* amorphous oxide of In and Zn in the atomic ratio 2:1, In atom (bonded to 5 O; 3.92 Å from the defect) at an O vacancy holding one H (charge +1; as H on metal; the missing O was bonded to 2 In and 2 Zn; nearest metals Zn at 2.2 Å, Zn at 2.3 Å, In at 2.3 Å, In at 2.6 Å and In at 3.0 Å): HSE06 on r2SCAN geometries (remark: such values missed their lab check, which had only other elements; a learned potential made the glass) ¹¹⁵In C_Q -281 MHz